Computed values

| Crystal | Space group | Case | Theory | Remark | Migration barrier [eV] |
|---|---|---|---|---|---|
| cubic iridium | Fm-3m | impurity-diffusion jump of one rhodium atom into a neighboring iridium vacancy, jump vector (0, 0.5, 0.5) in fractional coordinates, jump length 2.72 Å | RPBE | not checked against measurements | 2.04 |
| cubic elemental rhodium | Fm-3m | impurity-diffusion jump of one molybdenum atom into a neighboring rhodium vacancy, jump vector (0, 0.5, 0.5) in fractional coordinates, jump length 2.69 Å | RPBE | not checked against measurements | 2.00 |
| hexagonal elemental ruthenium | P63/mmc | impurity-diffusion jump of one molybdenum atom into a neighboring ruthenium vacancy, jump vector (1, 1, 0) in fractional coordinates, jump length 2.7 Å | r²SCAN | not checked against measurements | 1.94 |
| cubic aluminium | Fm-3m | impurity-diffusion jump of one hafnium atom into a neighboring aluminum vacancy, jump vector (0, 0.5, 0.5) in fractional coordinates, jump length 2.83 Å | RPBE | not checked against measurements | 1.04 |
| Ta | Im-3m | jump of one solute Rh atom into a neighboring Ta vacancy, 2.86 Å jump with fractional vector 0.5, 0.5, 0.5 | r²SCAN | not checked against measurements | 1.31 |
| Au | Fm-3m | jump of one solute Hf atom into a neighboring Au vacancy, 2.92 Å jump with fractional vector 0, 0.5, 0.5 | RPBE | not checked against measurements; may depend on the cell's size | 1.08 |
| Nb | Im-3m | jump of one host Nb atom into a neighboring Nb vacancy, 2.86 Å jump with fractional vector 0.5, 0.5, 0.5 | RPBE | not checked against measurements | 0.58 |
| cubic copper | Fm-3m | impurity-diffusion jump of one cobalt atom into a neighboring copper vacancy, jump vector (0, 0.5, 0.5) in fractional coordinates, jump length 2.53 Å | RPBE | not checked against measurements; the saddle point is unconfirmed | 0.73 |